{"compound": "V₂Ir₃Zn", "space_group": "#123", "system": "pressure: 1.5 GPa", "method": "DFT-LDA", "DOS within ~0.2 eV of EF [states/eV per atom]": 0.890}
{"compound": "Ni₅GaP", "space_group": "#123", "system": "-0.8% isotropic strain within the (100) plane", "method": "PBEsol+DMFT", "maximum PM-phase persistent d-shell moment [μ_B]": 0.033, "largest instantaneous d-shell magnetic moment [μ_B]": 0.992, "quasi-particle mass in units of the bare band mass": 1.321}
{"compound": "Y₂Hg₂In", "space_group": "#127", "system": "-4.5% isotropic strain within the (100) plane", "method": "r2SCAN meta-GGA", "volume per atom [Å³/atom]": 25}
{"compound": "NiRhCu₆", "space_group": "#123", "method": "PET-OMat-S (machine-learned potential)", "lowest q = 0 optical phonon frequency ν_opt (minus sign if imaginary) [cm-1]": 109.4}
{"compound": "W₄AlGeC₂", "space_group": "#187", "method": "PET-OMat-S (machine-learned potential)", "remark": "without LO-TO splitting", "highest-frequency Γ mode without LO–TO splitting [cm-1]": 582}
{"compound": "MnPtSe₃S", "space_group": "#6", "system": "all spins aligned parallel", "method": "TASK", "net magnetic moment μ [Bohr magnetons per atom]": 0.5}
{"compound": "NaRbLa₂O₄", "space_group": "#187", "method": "DSH", "calculated lowest direct bandgap [eV]": 6.624}
{"compound": "krypton", "space_group": "#225", "system": "pressure: 8 GPa", "method": "rSCAN", "calculated lowest direct bandgap [eV]": 8.594, "expt.": "Kr (solid, Fm-3m) at ambient pressure: band gap = 11.7 eV (from Wannier series limit, n=2 and 3 lines, optical exciton series)"}
{"compound": "Sc3Zn4Si4", "space_group": "Immm", "method": "DFT (PBEsol)", "volume per atom [Å³/atom]": 16}
{"compound": "CdZn₄Se₃Te₂", "space_group": "#8", "method": "DFT-LDA", "effective mass of electrons [m0]": 0.06}
{"compound": "PbB₂ZrO₆", "space_group": "#148", "system": "pressure: 4 GPa", "method": "r2SCAN meta-GGA", "calculated lowest direct bandgap [eV]": 4.525}
{"compound": "TiNiAl₄", "space_group": "#22", "method": "DFT-LDA", "DOS within ~0.2 eV of EF [states/eV per atom]": 0.791}
{"compound": "SnSi2", "space_group": "P6/mmm", "method": "r2SCAN+SOC", "remark": "doubtful: it includes the strain energy of another functional's geometry", "E_f [eV atom⁻¹]": 0.6}
{"compound": "C12H16Cl2CuN4O8", "space_group": "P-1", "method": "rVV10", "E_f [eV atom⁻¹]": -0.2}
{"compound": "Al₃Sc₂In₂N₇", "space_group": "#139", "system": "-1.5% isotropic strain within the (001) plane", "method": "r2SCAN meta-GGA", "lattice constant a [Å]": 3.088, "c-axis lattice parameter [Å]": 30.69, "mass density [g/cm3]": 5.658, "mean nearest-neighbour distance [Å]": 2.070, "minimum first-shell distance around N [Å]": 1.921, "longest center-to-vertex distance in the N coordination polyhedron [Å]": 2.458}
{"compound": "Pd₉NiAg₂", "space_group": "#123", "system": "-3% isotropic strain within the (001) plane", "method": "TM", "DOS within ~0.4 eV of EF [states/eV per atom]": 1.137, "spin polarisation of the electronic states near the Fermi level [%]": -21.65}
{"compound": "Mg₅SSeTe₃", "space_group": "#160", "method": "MACE-MPA-0 (machine-learned potential)", "elastic modulus C44 [GPa]": 11.55, "isotropic Poisson ratio (VRH)": 0.350, "polycrystalline longitudinal sound velocity [km s⁻¹]": 4.338, "polycrystalline transverse sound velocity [km s⁻¹]": 2.086, "elastic Debye temperature θD [K]": 223.3}
{"compound": "Sc2AlSe", "space_group": "R3m", "method": "DFT (PBEsol)", "DOS within ~0.2 eV of EF [states/eV per atom]": 0.652, "average Fermi velocity [10⁵ m/s]": 3.171}
{"compound": "GeSn₃S₇Se", "space_group": "#160", "method": "DFT (PBEsol)", "calculated lowest direct bandgap [eV]": 0.610}
{"compound": "USn", "space_group": "#166", "method": "DFT (PBEsol)", "lattice constant a [Å]": 3.082, "c-axis lattice parameter [Å]": 16.54, "mass density [g/cm3]": 13.06, "mean nearest-neighbour distance [Å]": 3.082, "minimum first-shell distance around Sn [Å]": 3.082, "longest center-to-vertex distance in the Sn coordination polyhedron [Å]": 3.281}
{"compound": "BaRh3Zn2", "space_group": "P6/mmm", "system": "-3.6% biaxial strain in the (0001) plane", "method": "DFT (PBEsol)", "volume per atom [Å³/atom]": 17}
{"compound": "Ti₃TaAl₂N₂", "space_group": "#156", "method": "PET-OMat-S (machine-learned potential)", "volume per atom [Å³/atom]": 13}
{"compound": "C₉H₁₄Cl₆N₂O₄", "space_group": "#4", "method": "rVV10", "remark": "doubtful", "orientationally averaged effective hole mass (harmonic average) [m0]": 7.632}
{"compound": "Ag₈Ni", "space_group": "#139", "system": "same cell size and shape as Pt₈Ni", "method": "r2SCAN meta-GGA", "calculated band-gap energy [eV]": 0.0}
{"compound": "B2 lanthanum antimonide", "method": "DFT-LDA", "calculated band-gap energy [eV]": 0.0, "expt.": "LaSb (NaCl type, Fm-3m): band gap = 0 eV (a metal, no gap)"}
{"compound": "Co7Cu", "space_group": "Fm-3m", "method": "BEEF-vdW", "DOS within ~0.2 eV of EF [states/eV per atom]": 1.208, "spin polarisation of the electronic states near the Fermi level [%]": -78.52, "Voigt–Reuss–Hill shear modulus [GPa]": 81.52, "isotropic Young's modulus in the Voigt–Reuss–Hill (VRH) scheme [GPa]": 213.0, "elastic modulus C11 [GPa]": 242.0, "elastic modulus C12 [GPa]": 154.1}
{"compound": "Ba₂YAgO₄", "space_group": "#123", "system": "pressure: 20 GPa", "method": "PET-OMat-S (machine-learned potential)", "volume per atom [Å³/atom]": 17}
{"compound": "ordered Bi₂Se₁.₅Te₁.₅", "space_group": "#160", "method": "HSE06+D3", "calculated lowest direct bandgap [eV]": 0.654}
{"compound": "moganite (SiO2)", "space_group": "C2/c", "system": "+1.5% shear strain between [010] and [001]", "method": "DFT (PBEsol)", "effective mass of electrons [m0]": 0.50, "expt.": "SiO2 (amorphous): electron mass = 0.5 m_e (film, tunnelling effective mass, thermally grown thin oxide, Fowler-Nordheim tunnelling)"}
{"compound": "C₁₄H₄S₁₂", "space_group": "#2", "system": "+2.4% isotropic strain within the (010) plane", "method": "r2SCAN+D3(BJ)", "lattice constant a [Å]": 6.291, "unit cell dimension b [Å]": 6.321, "c-axis lattice parameter [Å]": 12.62, "mass density [g/cm3]": 1.971, "mean nearest-neighbour distance [Å]": 1.439, "minimum first-shell distance around H [Å]": 1.084}
{"compound": "La₄As₂SSe₂", "space_group": "#12", "method": "DFT (PBEsol)", "volume per atom [Å³/atom]": 27}
{"compound": "ordered SnS₁.₅Se₀.₅", "space_group": "#12", "system": "+2% isotropic strain within the (001) plane", "method": "r2SCAN+D3(BJ)", "effective mass of electrons [m0]": 0.43}